Relaxed structures from a DFT study of As on In's site at the P core of the 30° Shockley partial in InP (F-43m)

They can include metastable forms and reference structures, such as a clean host or a free molecule. Learned potentials proposed many of the starting structures, and made any amorphous part.

The defect in the dipole's cell (AsIn287P288, charge -2), relaxed in r2SCAN:
576
Lattice="22.3452 -20.4671 0.9988 21.172 20.4671 -0.9253 0 0 16.707" pbc="T T T"
P 13.002 9.754 -0.426
In 27.551 7.225 -0.252
In 15.427 10.608 -0.287
In 29.912 10.661 -0.327
P 15.467 13.176 -0.254
P 17.88 6.357 -0.245
P 25.145 6.375 -0.197
In 20.295 7.21 -0.202
P 20.282 9.77 -0.21
P 27.518 9.779 -0.247
In 22.695 10.624 -0.2
P 22.704 13.181 -0.153
In 17.891 14.033 -0.17
In 25.114 14.041 -0.183
P 17.969 16.593 -0.072
P 25.145 16.592 -0.09
In 20.395 17.465 -0.046
In 15.663 0.312 0.055
In 27.998 -2.981 0.228
P 32.979 -3.745 0.365
In 13.553 -2.929 0.362
In 11.173 -6.503 0.511
In 32.952 -6.328 0.475
P 11.232 -4.007 0.545
P 8.743 -7.272 0.646
In 6.37 -2.989 0.774
In 35.42 -2.931 0.851
P 6.404 -0.44 0.949
In 4.081 0.458 1.02
P 42.961 -0.442 1.111
In 40.57 0.423 1.176
P 4.407 2.999 1.249
P 35.622 -0.398 1.286
In 6.874 3.804 1.297
P 6.928 6.371 1.405
In 35.927 3.89 1.524
In 9.386 7.141 1.543
P 35.969 6.44 1.566
In 11.795 10.65 1.642
P 11.885 2.85 1.672
P 33.522 3.128 1.692
P 14.236 6.354 1.734
In 31.147 7.292 1.71
P 31.131 9.834 1.743
P 9.915 -0.653 1.824
In 14.273 3.785 1.795
P 28.763 6.386 1.831
In 16.655 7.205 1.831
P 16.651 9.769 1.813
In 26.309 10.624 1.849
P 19.174 2.965 1.932
In 28.827 3.827 1.888
P 21.518 6.369 1.894
In 23.929 7.217 1.891
P 23.901 9.773 1.886
In 19.07 10.622 1.876
P 19.093 13.182 1.921
P 26.302 13.174 1.893
In 21.509 14.041 1.943
P 31.267 -0.454 1.977
In 12.274 0.299 2.017
P 26.429 2.969 1.952
In 21.582 3.812 1.956
P 21.569 16.599 2.042
In 23.985 17.469 2.018
P 24.18 -0.442 2.102
In 19.323 0.414 2.118
In 26.577 0.415 2.065
P 16.939 -0.443 2.168
P 19.528 -17.483 2.305
In 21.938 -16.621 2.255
P 22.006 -14.061 2.339
In 24.426 -13.213 2.338
In 21.993 -6.392 2.338
P 21.929 -3.838 2.259
P 29.234 -3.841 2.349
In 17.095 -2.987 2.313
In 24.34 -2.994 2.264
In 33.511 0.661 2.335
In 17.201 -13.19 2.405
P 24.445 -10.652 2.369
P 17.201 -10.638 2.435
In 19.608 -9.791 2.38
In 26.868 -9.811 2.406
P 19.583 -7.237 2.362
P 26.857 -7.25 2.378
In 29.281 -6.4 2.448
P 14.719 -3.871 2.433
In 31.654 -2.953 2.388
P 31.736 -10.729 2.528
In 14.754 -6.408 2.464
In 12.375 -9.811 2.577
P 12.357 -7.271 2.621
P 34.165 -7.234 2.588
In 9.961 -3.097 2.551
In 7.533 -6.437 2.744
In 36.599 -6.41 2.822
P 7.553 -3.902 2.82
P 36.662 -3.848 2.92
In 7.834 0.386 2.928
In 39.11 -3.013 3.023
P 2.962 -0.438 3.122
P 39.372 -0.463 3.247
In 0.582 0.433 3.175
In 36.982 0.374 3.356
P 8.113 2.922 3.39
P 37.097 2.96 3.578
In 10.586 3.687 3.678
P 10.584 6.285 3.683
In 34.774 7.274 3.674
In 32.38 3.988 3.809
P 32.345 6.515 3.803
In 12.996 7.19 3.802
P 13.006 9.772 3.753
In 29.928 10.66 3.847
P 15.519 2.95 3.933
P 17.883 6.363 3.934
In 27.555 7.236 3.921
P 27.525 9.789 3.928
In 15.429 10.624 3.89
P 15.458 13.191 3.924
P 30.037 2.967 3.964
In 17.937 3.801 4.005
In 25.215 3.82 4.032
P 25.151 6.377 3.976
In 20.3 7.213 3.977
P 20.285 9.773 3.966
In 22.699 10.629 3.978
P 22.714 13.188 4.023
In 17.884 14.036 4.012
In 25.126 14.05 3.994
In 30.125 0.387 4.104
P 22.814 2.968 4.051
P 17.948 16.595 4.119
P 25.184 16.608 4.084
In 20.371 17.462 4.139
P 27.735 -0.452 4.192
P 20.584 -0.441 4.192
In 15.66 0.397 4.221
In 22.973 0.415 4.179
P 23.127 -17.475 4.342
In 25.554 -16.616 4.34
In 20.72 -2.991 4.346
P 13.241 -0.458 4.303
In 18.316 -16.626 4.403
P 25.632 -14.055 4.429
In 20.797 -13.208 4.433
P 23.207 -7.243 4.435
P 18.327 -3.847 4.39
P 25.565 -3.846 4.372
In 27.983 -2.995 4.411
P 18.387 -14.063 4.483
In 28.065 -13.219 4.481
P 28.094 -10.652 4.503
P 20.811 -10.648 4.468
In 16.003 -9.801 4.541
In 23.226 -9.801 4.455
P 15.979 -7.257 4.536
P 30.538 -7.237 4.549
In 18.377 -6.397 4.458
In 25.626 -6.403 4.454
P 32.993 -3.735 4.537
In 13.49 -2.994 4.492
P 13.601 -10.654 4.636
In 30.529 -9.818 4.594
In 32.956 -6.322 4.646
In 11.13 -6.374 4.698
P 11.08 -3.806 4.732
P 8.738 -7.262 4.821
In 6.433 -3.006 4.94
In 35.461 -2.974 5.02
P 6.675 -0.446 5.077
In 33.597 0.655 5.133
In 4.261 0.427 5.171
P 42.882 -0.444 5.311
In 40.495 0.426 5.383
P 4.435 2.986 5.417
P 35.841 -0.474 5.488
In 6.882 3.815 5.462
P 6.929 6.382 5.574
In 35.953 3.9 5.685
In 9.367 7.199 5.736
P 35.977 6.448 5.753
In 11.797 10.668 5.818
P 11.832 2.879 5.864
P 33.565 3.106 5.868
P 14.228 6.349 5.919
In 31.141 7.301 5.91
P 31.131 9.84 5.928
In 14.265 3.776 5.991
In 28.815 3.832 6.03
P 28.758 6.391 6.004
In 16.652 7.206 6.008
P 16.65 9.771 5.987
In 26.314 10.624 6.025
P 19.193 2.971 6.106
P 26.42 2.969 6.125
In 21.6 3.818 6.131
P 21.529 6.374 6.07
In 23.939 7.22 6.065
P 23.906 9.776 6.063
In 19.072 10.621 6.052
P 19.098 13.182 6.095
P 26.304 13.176 6.074
In 21.514 14.043 6.117
P 31.472 -0.383 6.18
P 21.578 16.601 6.209
In 23.992 17.478 6.183
P 16.985 -0.44 6.274
P 24.151 -0.446 6.294
In 19.369 0.419 6.257
In 26.539 0.415 6.267
In 21.921 -16.617 6.434
In 24.338 -2.996 6.448
P 19.51 -17.481 6.482
P 22.001 -14.057 6.516
In 24.418 -13.201 6.514
P 24.448 -10.641 6.544
In 21.992 -6.394 6.523
P 21.928 -3.839 6.451
P 29.262 -3.817 6.519
In 17.104 -2.99 6.462
In 12.094 0.378 6.46
In 17.207 -13.184 6.587
P 17.202 -10.631 6.632
In 19.611 -9.79 6.565
In 26.872 -9.798 6.582
P 19.582 -7.237 6.555
P 26.868 -7.236 6.552
In 14.765 -6.41 6.624
In 29.294 -6.381 6.616
P 14.719 -3.865 6.56
In 31.685 -2.909 6.563
P 31.73 -10.688 6.708
In 12.38 -9.822 6.724
P 12.368 -7.282 6.733
P 34.164 -7.221 6.765
In 7.535 -6.444 6.928
In 9.939 -3.111 6.932
In 36.599 -6.406 7.012
P 7.532 -3.904 7.032
P 36.65 -3.847 7.128
In 39.091 -2.996 7.214
P 2.998 -0.428 7.234
In 0.609 0.434 7.304
In 7.672 0.433 7.28
P 39.311 -0.443 7.472
In 36.92 0.453 7.611
P 8.085 2.965 7.575
P 9.94 -0.636 7.7
P 37.099 3.009 7.768
In 10.562 3.749 7.878
P 10.571 6.334 7.86
In 34.763 7.292 7.856
P 13.008 9.791 7.929
In 32.366 3.91 7.959
P 32.355 6.463 7.973
In 12.994 7.214 7.981
In 29.915 10.655 8.028
P 15.56 2.973 8.106
P 30.001 3.003 8.13
P 17.899 6.386 8.109
In 27.553 7.225 8.103
P 20.291 9.783 8.144
P 27.52 9.78 8.107
In 15.437 10.628 8.068
P 15.472 13.192 8.101
In 30.18 0.454 8.21
P 22.817 2.968 8.232
In 17.968 3.83 8.176
In 25.22 3.82 8.213
P 25.147 6.376 8.157
In 20.316 7.226 8.153
In 22.705 10.633 8.155
P 22.711 13.189 8.201
In 17.897 14.041 8.185
In 25.12 14.046 8.174
P 27.788 -0.436 8.339
P 17.971 16.599 8.284
P 25.149 16.6 8.263
In 20.397 17.469 8.315
P 13.514 -0.478 8.386
P 20.542 -0.432 8.387
In 15.847 0.433 8.366
In 22.943 0.413 8.371
P 23.132 -17.474 8.508
In 25.558 -16.615 8.502
P 25.581 -3.838 8.548
In 20.7 -2.984 8.526
In 18.33 -16.618 8.59
P 25.63 -14.054 8.597
In 20.804 -13.205 8.615
P 20.822 -10.647 8.646
In 23.236 -9.798 8.635
P 23.219 -7.24 8.612
In 18.36 -6.382 8.641
In 25.638 -6.396 8.631
P 18.294 -3.827 8.574
In 28.001 -2.982 8.581
P 18.395 -14.058 8.663
In 28.06 -13.216 8.654
P 28.091 -10.648 8.678
In 15.983 -9.775 8.726
P 15.95 -7.219 8.734
P 30.531 -7.219 8.728
P 32.98 -3.74 8.717
In 13.55 -3.018 8.662
P 13.576 -10.62 8.826
In 30.517 -9.792 8.773
In 32.954 -6.322 8.826
In 11.185 -6.544 8.868
P 11.228 -4.033 8.887
P 8.746 -7.275 8.998
In 6.371 -2.982 9.132
In 35.421 -2.928 9.204
P 6.437 -0.427 9.321
In 4.096 0.461 9.38
P 42.96 -0.44 9.478
In 40.569 0.424 9.535
P 35.621 -0.396 9.64
P 4.405 3.007 9.598
In 6.859 3.836 9.653
P 6.918 6.4 9.754
In 35.928 3.891 9.88
P 35.971 6.441 9.925
In 9.352 7.237 9.914
P 10.011 -0.6 9.954
P 11.894 2.971 9.991
P 33.522 3.13 10.048
In 11.8 10.671 10.001
P 14.252 6.399 10.089
In 31.15 7.303 10.067
P 31.136 9.848 10.104
In 14.303 3.839 10.15
In 28.829 3.832 10.243
P 28.767 6.393 10.187
In 16.675 7.232 10.187
In 23.94 7.229 10.246
P 16.662 9.792 10.167
P 23.913 9.786 10.242
In 19.082 10.636 10.231
In 26.322 10.641 10.203
P 26.323 13.195 10.247
P 31.267 -0.453 10.331
P 19.192 2.977 10.286
P 26.431 2.972 10.307
In 21.6 3.823 10.31
P 21.53 6.38 10.251
P 19.103 13.195 10.276
In 21.52 14.05 10.3
In 26.577 0.417 10.42
In 12.269 0.467 10.392
P 21.583 16.607 10.397
In 24.001 17.476 10.38
P 16.939 -0.416 10.531
P 24.179 -0.44 10.459
In 19.34 0.424 10.476
In 21.938 -16.62 10.612
P 21.932 -3.836 10.617
In 24.343 -2.992 10.619
P 19.529 -17.483 10.66
P 22.008 -14.061 10.695
In 24.427 -13.211 10.696
P 24.449 -10.651 10.725
In 19.612 -9.789 10.736
P 19.586 -7.235 10.72
P 26.86 -7.247 10.733
In 21.996 -6.39 10.694
P 29.237 -3.839 10.704
In 17.088 -2.968 10.664
In 31.656 -2.952 10.743
In 33.511 0.663 10.689
In 17.202 -13.186 10.761
P 17.204 -10.633 10.794
In 26.871 -9.808 10.764
In 29.283 -6.398 10.804
In 14.742 -6.348 10.832
P 14.682 -3.786 10.815
P 31.724 -10.659 10.882
In 12.377 -9.784 10.945
P 34.169 -7.217 10.944
In 9.995 -3.04 10.877
P 12.353 -7.235 11.005
In 7.554 -6.408 11.097
In 36.604 -6.401 11.178
P 7.59 -3.863 11.164
In 7.942 0.446 11.249
P 36.664 -3.841 11.275
In 39.112 -3.01 11.379
P 2.989 -0.432 11.486
In 0.602 0.433 11.533
P 39.37 -0.46 11.603
In 36.981 0.374 11.711
P 8.135 2.971 11.715
P 37.099 2.959 11.932
In 10.587 3.797 12.008
P 10.573 6.374 12.014
In 34.775 7.284 12.029
P 13.013 9.788 12.111
In 32.381 3.993 12.164
P 32.347 6.521 12.158
In 13.001 7.21 12.164
In 15.436 10.633 12.248
In 29.936 10.693 12.204
P 15.552 3 12.276
P 30.038 2.97 12.318
P 17.895 6.387 12.29
P 25.158 6.386 12.332
In 20.312 7.229 12.334
In 27.561 7.251 12.276
P 20.295 9.787 12.322
P 27.536 9.808 12.284
In 22.71 10.642 12.334
P 15.463 13.199 12.28
P 22.818 2.973 12.409
In 17.969 3.831 12.36
In 25.218 3.827 12.387
P 22.731 13.2 12.377
In 17.888 14.04 12.367
In 25.144 14.066 12.353
P 25.222 16.624 12.437
P 27.736 -0.451 12.546
In 22.968 0.42 12.536
In 30.125 0.39 12.458
P 17.953 16.598 12.474
In 20.377 17.464 12.493
P 20.576 -0.433 12.557
P 13.265 -0.311 12.574
In 15.714 0.472 12.613
P 23.133 -17.473 12.696
In 25.56 -16.617 12.7
P 18.317 -3.835 12.738
P 25.567 -3.846 12.727
In 20.714 -2.984 12.698
In 18.318 -16.627 12.757
P 18.391 -14.064 12.835
P 25.634 -14.056 12.786
In 20.8 -13.208 12.789
In 28.065 -13.217 12.848
P 20.816 -10.648 12.822
In 23.231 -9.8 12.81
P 23.211 -7.242 12.789
In 18.374 -6.385 12.81
In 25.63 -6.402 12.811
In 27.986 -2.994 12.767
P 28.095 -10.65 12.863
In 16 -9.779 12.89
P 15.971 -7.231 12.888
P 30.537 -7.226 12.912
P 32.994 -3.731 12.893
In 13.449 -2.881 12.908
P 13.602 -10.641 12.994
In 30.525 -9.803 12.97
In 32.957 -6.317 13.005
In 11.121 -6.274 13.069
P 11.043 -3.683 13.117
P 8.749 -7.223 13.181
In 6.478 -2.976 13.306
In 35.461 -2.972 13.376
P 6.772 -0.424 13.409
In 4.335 0.424 13.52
In 33.596 0.655 13.487
As 11.32 0.542 13.595
P 42.888 -0.443 13.66
In 40.5 0.427 13.735
P 35.839 -0.473 13.843
P 4.451 2.985 13.768
In 6.902 3.797 13.827
P 6.94 6.37 13.929
P 11.806 2.786 14.049
In 35.953 3.899 14.037
P 35.979 6.447 14.102
In 9.379 7.183 14.12
P 33.566 3.106 14.22
In 11.796 10.662 14.18
P 14.203 6.29 14.268
In 31.142 7.311 14.263
P 16.642 9.75 14.341
P 31.131 9.852 14.28
In 14.256 3.694 14.357
In 28.816 3.837 14.384
P 21.531 6.378 14.426
P 28.76 6.396 14.358
In 16.625 7.177 14.366
In 23.941 7.228 14.42
P 23.915 9.785 14.417
In 19.063 10.612 14.407
In 26.324 10.645 14.381
P 19.097 13.175 14.448
P 26.327 13.199 14.431
P 31.472 -0.383 14.533
P 19.191 2.974 14.465
P 26.42 2.972 14.48
In 21.597 3.82 14.489
In 21.514 14.041 14.469
In 24.004 17.478 14.532
P 24.15 -0.444 14.647
In 19.346 0.419 14.626
In 26.538 0.417 14.619
P 21.586 16.6 14.559
P 16.96 -0.425 14.67
P 19.514 -17.481 14.836
In 21.927 -16.618 14.79
P 21.925 -3.837 14.8
In 17.078 -2.978 14.806
In 24.335 -2.995 14.8
P 22.003 -14.058 14.871
In 17.208 -13.183 14.935
In 24.421 -13.203 14.872
P 24.449 -10.643 14.9
In 19.611 -9.787 14.915
In 26.874 -9.802 14.943
P 19.581 -7.234 14.902
P 26.869 -7.238 14.909
In 21.991 -6.391 14.873
P 14.694 -3.832 14.934
P 29.262 -3.818 14.877
In 31.685 -2.909 14.919
P 17.204 -10.63 14.972
In 14.752 -6.373 14.975
In 29.294 -6.382 14.981
P 31.732 -10.699 15.074
In 12.374 -9.791 15.072
P 12.356 -7.247 15.08
P 34.164 -7.225 15.122
In 7.556 -6.383 15.292
In 36.598 -6.409 15.368
P 7.6 -3.843 15.397
In 9.98 -2.85 15.373
P 36.651 -3.849 15.482
In 39.091 -2.997 15.567
P 3.016 -0.427 15.564
In 0.624 0.432 15.646
In 7.802 0.336 15.671
P 39.311 -0.444 15.823
P 8.073 2.911 15.929
In 36.921 0.453 15.964
P 37.099 3.009 16.12
In 10.583 3.537 16.204
P 10.589 6.193 16.192
In 34.762 7.291 16.201
P 10.138 -0.432 16.257
In 32.366 3.909 16.31
P 32.354 6.461 16.321
In 12.975 7.167 16.33
P 15.532 2.897 16.471
P 30 3.002 16.482
In 17.924 3.793 16.53
P 13.319 -0.489 16.576
In 30.18 0.454 16.563
P 22.813 2.966 16.588
In 25.216 3.819 16.567
P 20.542 -0.434 16.741
P 27.787 -0.435 16.691
In 22.939 0.412 16.724
P 23.14 -17.476 16.861
In 18.331 -16.618 16.942
In 25.57 -16.622 16.856
P 18.289 -3.828 16.913
P 25.579 -3.839 16.9
In 20.692 -2.986 16.875
P 18.394 -14.057 17.013
P 25.636 -14.06 16.951
In 20.802 -13.205 16.967
In 28.071 -13.234 17.01
P 28.095 -10.663 17.036
P 20.819 -10.646 16.997
In 23.233 -9.798 16.987
P 23.216 -7.24 16.964
In 18.358 -6.38 16.987
In 25.634 -6.396 16.985
In 15.985 -9.785 17.066
In 30.524 -9.813 17.142
P 15.954 -7.235 17.062
P 30.532 -7.235 17.088
P 13.575 -10.623 17.163
